Relaxed structures from a DFT study of interstitial H near the interface of Si3N4 on the polar faces of GaN

They can include metastable forms and reference structures, such as a clean host or a free molecule. Learned potentials proposed many of the starting structures, and made any amorphous part.

A periodic cell (Ga75H22N146Si50, charge +2, net moment 1 μB), relaxed in HSE06:
293
Lattice="11.4786 0 0 -0.4415 11.4701 0 -0.2932 -0.2245 23.9293" pbc="T T T"
H 7.237 10.325 0.029
N 10.156 1.227 0.456
N 0.022 6.63 0.542
N 9.178 4.401 0.687
N 6.992 1.967 0.822
N 0.756 3.564 0.849
N 6.13 4.982 0.76
N 2.165 8.86 0.841
N 10.539 9.639 0.792
N 4.304 11.087 0.79
N 1.687 0.435 0.869
N 3.839 2.712 0.85
N 3.053 5.776 0.884
N 8.305 7.361 0.928
N 5.263 8.08 0.899
N 7.415 10.407 1.017
Ga 8.736 2.502 1.259
Ga 9.229 10.971 1.322
Ga 0.402 1.68 1.369
Ga 5.691 3.176 1.414
Ga 10.945 4.879 1.417
Ga 4.751 6.265 1.41
Ga 1.778 7.032 1.361
Ga 10.132 7.846 1.35
Ga 0.84 10.184 1.397
Ga 6.528 0.274 1.459
Ga 3.376 0.901 1.465
Ga 2.58 4.084 1.468
Ga 7.845 5.568 1.452
Ga 3.916 9.336 1.501
Ga 6.997 8.617 1.557
N 0.358 1.75 3.347
N 8.801 2.515 3.274
N 10.969 4.844 3.337
N 1.692 7.099 3.35
N 10.109 7.856 3.313
N 9.222 10.946 3.3
N 6.535 0.205 3.413
N 3.479 0.956 3.418
N 5.655 3.272 3.377
N 2.573 4.008 3.413
N 7.878 5.561 3.376
N 4.818 6.328 3.384
N 3.912 9.374 3.42
N 0.817 10.132 3.373
N 7.005 8.623 3.463
Ga 7.017 2.008 3.948
Ga 1.685 0.46 3.983
Ga 10.092 1.244 3.985
Ga 3.904 2.744 4.027
Ga 0.803 3.522 3.988
Ga 9.215 4.28 3.971
Ga 6.106 5.044 4.01
Ga 3.026 5.818 3.966
Ga -0.05 6.613 4.009
Ga 8.355 7.347 4.006
Ga 5.235 8.094 4.05
Ga 2.124 8.868 4.015
Ga 10.531 9.655 3.97
Ga 7.46 10.435 4
Ga 4.347 11.166 4.057
N 7.017 2.006 5.929
N 9.225 4.294 5.926
N 3.025 5.822 5.939
N 10.531 9.663 5.934
N 1.697 0.472 5.973
N 10.098 1.235 5.953
N 3.909 2.757 5.991
N 0.815 3.528 5.95
N 6.123 5.056 5.958
N -0.059 6.6 5.962
N 8.35 7.367 5.951
N 5.235 8.115 5.989
N 2.137 8.887 5.969
N 7.463 10.429 5.957
N 4.35 11.176 6.012
Ga 7.898 5.577 6.538
Ga 6.576 0.226 6.574
Ga 3.455 0.979 6.612
Ga 0.381 1.752 6.596
Ga 8.777 2.514 6.562
Ga 5.688 3.268 6.565
Ga 2.579 4.046 6.576
Ga 10.988 4.809 6.576
Ga 4.784 6.322 6.576
Ga 1.718 7.099 6.582
Ga 10.109 7.894 6.587
Ga 7.012 8.643 6.565
Ga 3.899 9.381 6.595
Ga 0.811 10.157 6.595
Ga 9.222 10.925 6.6
N 6.572 0.222 8.549
N 8.782 2.525 8.52
N 5.69 3.278 8.533
N 11.011 4.814 8.538
N 7.905 5.601 8.479
N 4.784 6.323 8.53
N 1.729 7.109 8.535
N 10.121 7.925 8.544
N 7.004 8.657 8.521
N 3.898 9.375 8.547
N 3.463 0.982 8.621
N 0.391 1.756 8.581
N 2.585 4.045 8.552
N 0.818 10.154 8.577
N 9.222 10.927 8.574
Ga 7.024 2.011 9.141
Ga 3.922 2.805 9.142
Ga 9.222 4.331 9.098
Ga 6.15 5.082 9.097
Ga -0.044 6.626 9.124
Ga 8.348 7.386 9.103
Ga 5.245 8.106 9.123
Ga 4.371 11.137 9.123
Ga 1.67 0.448 9.205
Ga 10.093 1.247 9.172
Ga 0.843 3.537 9.223
Ga 3.021 5.825 9.19
Ga 2.139 8.877 9.208
Ga 7.454 10.422 9.186
Ga 10.549 9.691 9.27
N 9.222 4.376 11.029
N 6.166 5.09 11.041
N -0.044 6.666 11.049
N 8.36 7.427 11.026
N 10.083 1.257 11.121
N 7.031 2.02 11.108
N 5.252 8.091 11.068
N 4.336 11.101 11.122
N 1.705 0.431 11.234
N 3.94 2.782 11.176
N 0.854 3.543 11.24
N 3.017 5.808 11.156
N 2.154 8.857 11.177
N 7.419 10.442 11.183
N 10.564 9.767 11.322
Ga 3.485 0.966 11.403
Ga 5.739 3.33 11.628
Ga 10.983 4.898 11.628
Ga 6.51 0.248 11.727
Ga 8.818 2.599 11.661
Ga 7.909 5.671 11.675
Ga 4.807 6.306 11.682
Ga 10.104 7.92 11.73
Ga 7.006 8.618 11.701
Ga 3.929 9.289 11.743
Ga 0.354 1.737 11.84
Ga 1.682 7.071 11.812
Ga 9.137 11.02 11.849
Ga 2.621 4.062 11.922
Ga 0.926 10.105 12.016
H 0.257 1.49 13.381
N 9.064 2.958 13.512
N 6.13 0.447 13.586
N 5.906 3.578 13.646
N 10.826 5.231 13.561
N 8.089 5.758 13.616
N 4.931 6.204 13.597
N 9.993 7.816 13.626
N 6.982 8.281 13.586
H 6.755 4.166 13.694
N 1.42 7.127 13.743
N 4.059 8.748 13.745
N 3.069 4.12 13.838
N 8.984 0.029 13.986
H 0.007 4.557 13.979
N 1.557 9.816 13.974
Si 9.215 4.588 14.053
Si 8.397 7.421 14.148
Si 5.484 7.677 14.197
H 4.221 9.663 14.172
Si 4.625 4.725 14.327
Si -0.212 6.852 14.265
Si 6.108 1.986 14.404
H 0.482 2.649 14.448
Si 2.39 8.341 14.494
H 9.243 10.939 14.516
Si 7.336 -0.101 14.72
Si 9.001 1.748 14.698
N 0.569 3.432 15.098
H 4.554 0.058 15.195
H 4.888 2.087 15.197
Si 2.165 3.934 15.276
Si 0.862 10.544 15.287
N 7.441 1.571 15.392
N 1.472 0.762 15.535
N 9.261 4.326 15.715
N 10.646 10.592 15.725
N 8.459 7.885 15.849
N 10.186 1.847 15.928
N 5.69 7.657 15.903
N 6.454 10.224 15.893
N 3.212 2.682 16.022
N -0.388 6.793 16.013
N 4.716 4.727 16.066
N 4.325 0.09 16.186
Si 10.667 3.474 16.168
N 2.83 8.046 16.175
Si -0.118 0.743 16.334
Si 2.881 1.04 16.44
H 9.059 5.083 16.353
N 1.968 5.265 16.389
Si 7.022 8.625 16.419
Si 9.788 7.571 16.904
Si 4.383 7.86 16.939
N 1.284 9.984 16.926
Si 4.575 3.261 16.985
H 6.41 1.936 17.088
Si 5.191 10.733 17.081
Si 3.459 5.331 17.202
Si 0.496 5.76 17.161
Si -0.368 10.143 17.344
N -0.371 4.205 17.614
Si 2.509 9.111 17.642
N 5.646 2.214 17.708
N 4.271 9.411 17.711
H 6.813 6.019 17.824
N -0.152 0.262 18.043
N 2.441 1.337 18.029
N 10.282 8.875 17.972
N 9.398 6.396 18.075
N 4.087 6.606 18.099
N 7.079 8.768 18.136
N 6.819 0.058 18.213
N 3.487 3.913 18.159
H 1.762 0.684 18.4
N 0.603 6.732 18.591
H 8.756 2.122 18.678
Si 7.926 5.957 18.786
Si 7.368 10.326 18.915
Si 2.645 2.706 19.004
N 9.67 2.184 19.114
Si 10.071 3.867 19.052
Si 5.885 1.22 19.196
N 8.355 4.39 19.324
Si 10.56 6.492 19.372
N 2.082 8.811 19.365
Si 10.356 0.657 19.463
N 8.967 10.647 19.529
Si 6.486 8.088 19.711
Si 10.093 9.266 19.673
Si 4.275 6.233 19.845
N 4.953 -0.111 19.966
N 1.291 3.015 20.015
Si 1.592 7.233 19.962
N 3.831 2.251 20.119
N 10.927 4.959 20.076
N 5.415 4.85 20.156
N 7.49 6.825 20.229
N 2.556 5.819 20.265
N 9.883 7.736 20.325
N 4.885 7.872 20.281
N 6.625 9.704 20.33
N 6.404 2.442 20.36
Si 7.117 4.011 20.435
N 2.119 0.291 20.544
Si 1.11 4.641 20.642
N -0.044 9.861 20.619
Si 1.701 10.032 20.608
Si 3.755 0.692 20.823
Si 4.906 3.319 20.777
Si 4.766 9.692 20.821
Si 1.116 1.572 21.099
H -0.402 10.672 21.137
N 10.977 0.909 21.164
Si 8.677 7.331 21.474
H 0.148 8.194 21.503
N 0.688 7.33 21.554
N 3.13 9.861 21.686
Si 7.252 10.051 21.93
N 8.36 0.242 22.171
N 7.358 4.277 22.167
N 0.759 4.813 22.339
N 8.187 8.699 22.323
N 4.519 3.604 22.421
N 9.534 5.997 22.362
N 5.519 10.114 22.409
H 7.558 0.778 22.519
N 4.071 0.918 22.487
Si 9.792 1.234 22.532
N 10.114 3.01 22.532
H 5.48 6.09 22.541
N 1.67 2.285 22.565
Si -0.183 6.217 22.658
Si 8.964 4.372 22.842
Si 5.784 4.702 22.943
Si 4.051 10.809 22.974
Si 3.424 2.386 23.064
Si 0.368 3.336 23.061
H 10.184 9.401 23.702
H 7.962 7.303 23.849
H 5.008 7.916 23.811
H 1.932 8.642 23.751

A periodic cell (Ga75H22N146Si50, charge +1), relaxed in HSE06:
293
Lattice="11.4786 0 0 -0.4415 11.4701 0 -0.2932 -0.2245 23.9293" pbc="T T T"
H 7.224 10.313 0.036
N 10.155 1.213 0.455
N 0.028 6.612 0.538
N 9.178 4.386 0.686
N 6.988 1.955 0.829
N 3.833 2.7 0.837
N 0.757 3.55 0.836
N 6.126 4.967 0.755
N 2.162 8.849 0.843
N 10.536 9.626 0.796
N 4.298 11.077 0.79
N 1.682 0.423 0.875
N 3.051 5.767 0.889
N 8.302 7.347 0.932
N 5.261 8.07 0.904
N 7.411 10.396 1.023
Ga 8.735 2.488 1.254
Ga 10.132 7.828 1.346
Ga 9.226 10.961 1.323
Ga 0.397 1.67 1.366
Ga 5.683 3.166 1.408
Ga 10.947 4.862 1.41
Ga 7.841 5.55 1.449
Ga 4.752 6.252 1.409
Ga 1.776 7.021 1.363
Ga 0.837 10.173 1.399
Ga 6.521 0.263 1.46
Ga 3.373 0.893 1.46
Ga 2.578 4.071 1.461
Ga 3.913 9.328 1.502
Ga 6.996 8.605 1.562
N 0.351 1.744 3.348
N 8.795 2.507 3.276
N 10.965 4.834 3.336
N 10.105 7.846 3.313
N 9.217 10.939 3.306
N 6.529 0.197 3.416
N 3.473 0.951 3.416
N 5.649 3.266 3.374
N 2.567 4.001 3.411
N 7.873 5.55 3.377
N 4.814 6.32 3.387
N 1.688 7.092 3.354
N 3.907 9.367 3.423
N 0.812 10.124 3.376
N 7.001 8.614 3.469
Ga 1.68 0.455 3.985
Ga 10.087 1.24 3.991
Ga 7.01 2.002 3.95
Ga 3.899 2.739 4.029
Ga 0.799 3.514 3.993
Ga 9.209 4.27 3.977
Ga 6.101 5.035 4.017
Ga 3.022 5.809 3.969
Ga -0.055 6.602 4.012
Ga 8.351 7.336 4.009
Ga 2.119 8.862 4.021
Ga 10.527 9.646 3.973
Ga 7.454 10.429 4.006
Ga 5.228 8.086 4.054
Ga 4.34 11.161 4.061
N 7.007 2.004 5.931
N 9.215 4.287 5.936
N 3.019 5.82 5.945
N 10.528 9.657 5.938
N 1.688 0.471 5.973
N 10.089 1.238 5.96
N 3.903 2.758 5.991
N 0.807 3.526 5.956
N 6.116 5.051 5.967
N -0.068 6.594 5.966
N 8.345 7.359 5.957
N 5.227 8.113 5.993
N 2.13 8.886 5.975
N 7.455 10.427 5.964
N 4.34 11.176 6.014
Ga 6.564 0.228 6.585
Ga 3.445 0.984 6.62
Ga 0.374 1.75 6.611
Ga 8.76 2.507 6.583
Ga 5.679 3.262 6.584
Ga 2.573 4.043 6.587
Ga 10.978 4.802 6.588
Ga 7.89 5.57 6.554
Ga 4.779 6.32 6.587
Ga 1.709 7.098 6.589
Ga 10.104 7.889 6.596
Ga 7.005 8.637 6.567
Ga 3.892 9.383 6.604
Ga 0.807 10.159 6.608
Ga 9.22 10.924 6.6
N 8.752 2.517 8.546
N 5.678 3.273 8.55
N 10.993 4.81 8.548
N 7.894 5.596 8.497
N 4.78 6.33 8.541
N 1.714 7.115 8.54
N 6.999 8.651 8.522
N 6.556 0.225 8.556
N 3.45 0.999 8.61
N 0.382 1.756 8.593
N 2.575 4.05 8.558
N 10.113 7.924 8.555
N 3.89 9.384 8.556
N 0.816 10.162 8.589
N 9.227 10.93 8.564
Ga 9.207 4.319 9.123
Ga 6.133 5.072 9.125
Ga -0.054 6.619 9.14
Ga 8.342 7.383 9.111
Ga 5.235 8.118 9.131
Ga 4.345 11.158 9.141
Ga 1.677 0.458 9.234
Ga 10.081 1.249 9.19
Ga 6.991 2.004 9.201
Ga 3.91 2.812 9.183
Ga 0.833 3.539 9.239
Ga 3.01 5.832 9.192
Ga 2.134 8.881 9.225
Ga 7.457 10.428 9.159
Ga 10.547 9.695 9.28
N 8.354 7.424 11.049
N 10.062 1.262 11.132
N 9.196 4.36 11.054
N 6.146 5.083 11.06
N 3.009 5.836 11.142
N -0.059 6.653 11.066
N 5.255 8.121 11.09
N 7.45 10.433 11.122
N 4.301 11.132 11.118
N 6.973 1.987 11.191
N 3.918 2.818 11.194
N 0.836 3.55 11.242
N 2.157 8.862 11.19
N 1.71 0.445 11.257
N 10.567 9.762 11.323
Ga 3.487 1.01 11.513
Ga 7.014 8.641 11.639
Ga 6.505 0.175 11.748
Ga 8.773 2.579 11.714
Ga 10.96 4.883 11.658
Ga 7.888 5.662 11.673
Ga 4.794 6.326 11.68
Ga 10.111 7.921 11.747
Ga 5.708 3.331 11.769
Ga 1.674 7.077 11.823
Ga 3.927 9.329 11.783
Ga 0.338 1.742 11.851
Ga 2.594 4.103 11.945
Ga 9.144 11.018 11.868
Ga 0.928 10.113 12.031
H 0.224 1.473 13.379
N 5.748 11.05 13.53
N 8.931 2.914 13.557
N 10.766 5.186 13.587
N 8.052 5.816 13.621
N 4.932 6.313 13.583
N 10.009 7.816 13.649
H 4.656 1.54 13.708
N 5.832 3.832 13.686
H 6.597 4.524 13.712
N 1.389 7.121 13.744
N 7.042 8.525 13.676
N 2.95 4.323 13.816
N 4.01 8.783 13.786
N 8.497 11.299 13.922
H -0.066 4.503 14.019
N 1.533 9.806 13.969
Si 9.116 4.548 14.071
Si 8.443 7.421 14.196
Si 5.421 7.753 14.246
H 4.131 9.726 14.17
H 6.188 3.058 14.277
Si -0.219 6.804 14.284
Si 7.032 10.303 14.311
H 0.424 2.602 14.445
Si 4.512 4.846 14.351
Si 2.349 8.33 14.508
H 9.302 10.936 14.478
Si 5.623 0.807 14.619
Si 8.61 1.627 14.696
N 0.527 3.342 15.14
N 7 1.611 15.158
Si 2.172 3.841 15.273
Si 0.86 10.568 15.276
N 1.474 0.77 15.519
N 9.174 4.322 15.731
N 10.642 10.585 15.694
N 3.378 2.643 15.795
N 4.596 0.198 15.935
N 9.988 1.766 15.856
N 5.683 7.606 15.929
N 8.467 7.81 15.892
N -0.398 6.739 16.024
N 6.618 10.074 15.951
Si 10.547 3.386 16.135
N 4.647 4.816 16.078
N 2.794 8.005 16.179
Si -0.187 0.759 16.269
Si 3.004 1.093 16.287
H 9.059 5.103 16.36
N 1.919 5.176 16.416
Si 7.038 8.497 16.538
Si 4.526 3.273 16.926
Si 9.822 7.539 16.931
Si 4.353 7.847 16.939
N 1.283 9.99 16.907
H 6.336 1.939 16.973
Si 5.275 10.736 16.962
Si 3.407 5.32 17.23
Si 0.459 5.665 17.162
Si -0.372 10.166 17.32
N 11.016 4.134 17.588
Si 2.503 9.117 17.622
N 4.259 9.459 17.605
N 5.641 2.241 17.669
N 2.58 1.284 17.927
H 6.798 6.024 17.863
N -0.182 0.283 18
N 10.309 8.871 17.959
N 9.39 6.386 18.104
N 4.034 6.623 18.12
N 6.838 0.034 18.178
N 3.499 3.912 18.174
N 7.095 8.691 18.218
H 1.993 0.564 18.318
N 0.588 6.677 18.587
H 8.709 2.083 18.682
Si 7.92 5.949 18.816
Si 2.671 2.658 18.934
Si 7.366 10.302 18.916
Si 10.036 3.829 19.043
Si 5.882 1.219 19.128
N 9.614 2.152 19.136
N 8.339 4.378 19.332
N 2.084 8.791 19.345
Si 10.344 0.64 19.435
Si 10.558 6.453 19.392
N 8.971 10.618 19.523
Si 10.105 9.247 19.662
Si 4.263 6.218 19.843
Si 6.491 8.061 19.777
Si 1.59 7.204 19.936
N 4.969 -0.122 19.956
N 1.297 2.973 19.959
N 3.807 2.236 20.122
N 10.917 4.908 20.069
N 5.415 4.851 20.174
N 6.386 2.429 20.334
N 2.549 5.796 20.266
N 7.493 6.795 20.281
N 9.888 7.72 20.328
N 4.88 7.862 20.299
N 6.626 9.7 20.347
Si 7.101 3.99 20.433
N 2.13 0.268 20.511
Si 1.115 4.597 20.608
N -0.037 9.843 20.612
Si 1.708 10.014 20.59
Si 4.888 3.309 20.75
Si 3.764 0.678 20.804
Si 4.771 9.696 20.817
N 10.982 0.893 21.145
Si 1.125 1.554 21.055
H -0.393 10.661 21.12
N 0.69 7.31 21.543
Si 8.691 7.321 21.488
H 0.152 8.174 21.497
N 3.132 9.846 21.681
Si 7.255 10.045 21.94
N 8.365 0.232 22.169
N 7.358 4.247 22.17
N 0.764 4.785 22.317
N 8.194 8.692 22.337
N 4.516 3.587 22.408
N 9.543 5.978 22.366
N 5.52 10.105 22.42
H 7.56 0.781 22.487
N 4.064 0.899 22.479
Si 9.8 1.219 22.513
N 1.667 2.262 22.539
N 10.113 2.991 22.53
H 5.487 6.078 22.547
Si -0.17 6.192 22.644
Si 8.963 4.353 22.836
Si 5.781 4.682 22.93
Si 3.42 2.37 23.043
Si 0.371 3.312 23.043
Si 4.046 10.796 22.968
H 10.179 9.389 23.706
H 5.007 7.909 23.816
H 1.929 8.632 23.753
H 7.956 7.294 23.853

A periodic cell (Ga75H22N146Si50, net moment 1 μB), relaxed in HSE06:
293
Lattice="11.4786 0 0 -0.4415 11.4701 0 -0.2932 -0.2245 23.9293" pbc="T T T"
H 7.24 10.316 0.027
N 10.155 1.217 0.455
N 0.023 6.618 0.541
N 9.178 4.39 0.686
N 6.991 1.956 0.818
N 3.837 2.702 0.841
N 0.756 3.554 0.842
N 6.13 4.971 0.755
N 2.163 8.85 0.838
N 10.536 9.629 0.791
N 4.304 11.075 0.787
N 1.683 0.424 0.865
N 3.052 5.769 0.881
N 8.303 7.352 0.927
N 5.262 8.071 0.897
N 7.415 10.397 1.015
Ga 8.735 2.491 1.259
Ga 9.228 10.963 1.326
Ga 0.401 1.671 1.367
Ga 5.689 3.167 1.408
Ga 10.946 4.867 1.414
Ga 4.752 6.254 1.409
Ga 1.776 7.023 1.363
Ga 10.131 7.833 1.351
Ga 0.838 10.174 1.397
Ga 6.526 0.264 1.457
Ga 3.374 0.891 1.458
Ga 2.58 4.075 1.463
Ga 7.843 5.557 1.45
Ga 3.914 9.327 1.5
Ga 6.996 8.609 1.559
N 0.353 1.742 3.342
N 8.797 2.506 3.274
N 10.966 4.835 3.334
N 1.689 7.092 3.349
N 10.105 7.849 3.312
N 9.218 10.938 3.302
N 6.532 0.197 3.407
N 3.475 0.949 3.407
N 5.654 3.264 3.368
N 2.569 4.002 3.405
N 7.875 5.553 3.373
N 4.815 6.321 3.381
N 3.908 9.365 3.416
N 0.813 10.123 3.369
N 7.001 8.616 3.463
Ga 1.682 0.453 3.986
Ga 10.09 1.238 3.993
Ga 7.011 2 3.957
Ga 3.901 2.736 4.025
Ga 0.801 3.513 3.994
Ga 9.211 4.272 3.976
Ga 6.102 5.035 4.015
Ga 3.023 5.809 3.972
Ga -0.053 6.604 4.014
Ga 8.35 7.34 4.012
Ga 2.121 8.863 4.023
Ga 10.528 9.649 3.979
Ga 7.455 10.43 4.01
Ga 5.229 8.088 4.057
Ga 4.343 11.159 4.058
N 7.009 1.999 5.929
N 0.81 3.522 5.948
N 9.219 4.288 5.926
N 3.021 5.817 5.938
N 10.526 9.659 5.937
N 1.69 0.466 5.959
N 10.093 1.231 5.955
N 3.904 2.753 5.974
N 6.117 5.049 5.956
N -0.065 6.595 5.96
N 8.344 7.361 5.953
N 5.228 8.113 5.991
N 2.133 8.886 5.97
N 7.454 10.427 5.96
N 4.345 11.171 5.998
Ga 6.56 0.221 6.598
Ga 3.449 0.975 6.618
Ga 0.381 1.743 6.614
Ga 8.767 2.506 6.576
Ga 5.675 3.259 6.583
Ga 2.578 4.036 6.59
Ga 10.984 4.801 6.585
Ga 7.89 5.569 6.551
Ga 4.781 6.318 6.586
Ga 1.714 7.097 6.589
Ga 10.104 7.89 6.599
Ga 7.005 8.64 6.579
Ga 3.894 9.387 6.615
Ga 0.808 10.16 6.615
Ga 9.214 10.921 6.613
N 8.771 2.52 8.526
N 5.674 3.268 8.534
N 2.582 4.038 8.547
N 11.002 4.81 8.537
N 7.895 5.595 8.485
N 4.784 6.324 8.53
N 1.722 7.108 8.531
N 10.113 7.924 8.548
N 7 8.655 8.526
N 6.549 0.219 8.56
N 3.452 0.982 8.572
N 0.391 1.746 8.583
N 3.892 9.387 8.556
N 0.813 10.16 8.582
N 9.21 10.925 8.576
Ga 9.214 4.325 9.113
Ga 6.136 5.065 9.116
Ga -0.049 6.622 9.133
Ga 8.34 7.382 9.118
Ga 5.234 8.113 9.135
Ga 10.093 1.245 9.185
Ga 7.005 2.006 9.165
Ga 3.901 2.768 9.199
Ga 0.842 3.529 9.231
Ga 3.016 5.818 9.19
Ga 2.134 8.88 9.219
Ga 7.437 10.427 9.205
Ga 4.326 11.168 9.194
Ga 1.706 0.455 9.263
Ga 10.546 9.698 9.285
N 9.214 4.372 11.038
N 8.353 7.418 11.036
N 10.07 1.257 11.124
N 7.014 2.016 11.124
N 6.158 5.074 11.053
N 3.012 5.824 11.136
N -0.05 6.66 11.053
N 5.248 8.095 11.072
N 4.294 11.13 11.141
N 1.709 0.435 11.219
N 3.918 2.78 11.15
N 0.845 3.541 11.23
N 2.147 8.857 11.18
N 7.407 10.444 11.19
N 10.549 9.763 11.324
Ga 10.983 4.887 11.637
Ga 8.798 2.592 11.675
Ga 5.692 3.309 11.66
Ga 7.892 5.659 11.693
Ga 4.8 6.305 11.684
Ga 10.101 7.917 11.738
Ga 7.001 8.62 11.709
Ga 3.928 9.318 11.743
Ga 6.468 0.24 11.751
Ga 0.364 1.718 11.832
Ga 1.683 7.072 11.814
Ga 3.464 0.99 11.873
Ga 2.628 4.065 11.912
Ga 9.123 11.025 11.868
Ga 0.927 10.131 12.005
H 3.486 1.095 13.43
H 0.237 1.485 13.373
N 9.057 2.957 13.521
N 6.14 0.385 13.619
N 10.837 5.217 13.569
N 8.099 5.757 13.626
N 4.97 6.2 13.585
N 10 7.808 13.633
N 6.994 8.284 13.595
N 5.819 3.502 13.678
N 1.419 7.131 13.74
N 4.061 8.745 13.747
H 6.704 4.019 13.783
N 3.01 4.255 13.79
N 9.003 0.025 13.98
H 0.022 4.544 13.99
N 1.543 9.805 13.98
Si 9.219 4.582 14.06
Si 8.403 7.414 14.152
Si 5.49 7.673 14.195
H 4.223 9.665 14.165
Si 4.58 4.732 14.315
Si -0.201 6.84 14.266
Si 5.978 1.903 14.511
H 0.487 2.62 14.452
Si 2.388 8.343 14.489
H 9.269 10.949 14.518
Si 7.359 -0.121 14.723
Si 8.983 1.748 14.708
N 0.589 3.404 15.1
H 4.548 0.037 15.16
Si 2.219 3.862 15.252
Si 0.862 10.542 15.293
N 7.435 1.538 15.4
N 1.455 0.749 15.555
N 9.279 4.316 15.719
N 10.639 10.578 15.731
N 3.317 2.623 15.841
N 10.179 1.835 15.936
N 5.694 7.648 15.905
N 8.467 7.867 15.857
N 6.484 10.204 15.907
N -0.377 6.775 16.018
N 4.705 4.743 16.052
N 4.342 0.073 16.157
Si 10.689 3.455 16.159
N 2.832 8.039 16.172
Si -0.117 0.734 16.339
Si 2.91 1.099 16.375
H 9.084 5.071 16.361
N 1.976 5.216 16.395
Si 7.028 8.609 16.422
Si 4.537 3.212 16.902
Si 9.799 7.553 16.903
Si 4.382 7.842 16.935
N 1.273 9.958 16.93
H 6.393 1.91 17.082
Si 5.191 10.724 17.055
Si 3.472 5.293 17.203
Si 0.521 5.729 17.152
Si -0.372 10.131 17.342
N -0.373 4.187 17.616
Si 2.514 9.103 17.63
N 5.633 2.203 17.699
N 4.277 9.399 17.71
H 6.81 6.01 17.831
N -0.162 0.244 18.049
N 2.481 1.331 17.993
N 10.284 8.859 17.977
N 9.399 6.383 18.078
N 4.081 6.595 18.099
N 7.086 8.747 18.143
N 6.818 0.042 18.212
N 3.533 3.903 18.169
H 1.923 0.612 18.423
H 8.769 2.104 18.643
N 0.609 6.71 18.592
Si 7.928 5.946 18.787
Si 7.366 10.312 18.91
Si 2.667 2.702 18.962
Si 10.074 3.852 19.044
N 9.661 2.169 19.125
Si 5.88 1.216 19.17
N 8.356 4.381 19.328
Si 10.566 6.474 19.366
N 2.087 8.799 19.366
Si 10.355 0.641 19.455
N 8.964 10.629 19.54
Si 6.486 8.074 19.709
Si 10.096 9.251 19.672
Si 4.275 6.216 19.829
N 4.955 -0.121 19.97
N 1.301 3.002 19.996
Si 1.598 7.219 19.955
N 3.811 2.243 20.135
N 10.927 4.943 20.077
N 5.427 4.85 20.179
N 7.494 6.816 20.234
N 2.559 5.808 20.274
N 9.892 7.719 20.327
N 4.887 7.858 20.283
N 6.624 9.691 20.33
N 6.396 2.433 20.355
Si 7.112 3.998 20.43
N 2.122 0.272 20.542
Si 1.118 4.624 20.626
N -0.043 9.845 20.628
Si 1.704 10.015 20.607
Si 3.757 0.686 20.817
Si 4.899 3.313 20.761
Si 4.767 9.681 20.813
Si 1.125 1.567 21.075
H -0.397 10.664 21.135
N 10.982 0.901 21.161
Si 8.681 7.319 21.469
H 0.153 8.183 21.508
N 0.693 7.32 21.559
N 3.132 9.84 21.692
Si 7.254 10.038 21.924
N 8.365 0.228 22.172
N 7.362 4.26 22.168
N 0.762 4.798 22.332
N 8.192 8.688 22.325
N 4.52 3.593 22.416
N 9.536 5.984 22.365
N 5.523 10.1 22.41
H 7.563 0.766 22.517
N 4.069 0.901 22.487
Si 9.798 1.223 22.522
N 10.115 2.998 22.533
H 5.488 6.084 22.547
N 1.671 2.272 22.555
Si -0.179 6.202 22.649
Si 8.964 4.359 22.839
Si 5.786 4.69 22.931
Si 4.051 10.793 22.967
Si 3.425 2.374 23.051
Si 0.371 3.322 23.051
H 1.93 8.631 23.748
H 10.177 9.39 23.702
H 7.962 7.298 23.848
H 5.008 7.908 23.809
